| Compound | Space group | Case | Method | Remark | Result |
|---|---|---|---|---|---|
| FeCo₂Pt | Pmmm | neutral Co_Pt defect, 32-atom cell | DFT (PBEsol) | - | density of states within about 0.4 eV of the Fermi level 1.132 states/eV per atom; spin polarisation near the Fermi level -48.16 %; net spin moment of the cell 52.16 μB; largest spin moment on one atom 2.715 μB |
| MoSeS | P3̄m1 | two-dimensional crystal, 2 layers | DFT (PBE) | - | ionization potential 5.80 eV |
| ZrTi₃O₈ | Pm | neutral Vac_O defect (site 7 of 8), 24-atom cell, from the pure elements | DFT (PBE) | doubtful: it includes the strain energy of another functional's geometry | defect formation energy 5.70 eV |
| Rb₂S₃(100) slab | Cmc2₁ | 14.7 Å film | DFT (PBEsol) | - | surface energy 0.23 J/m² |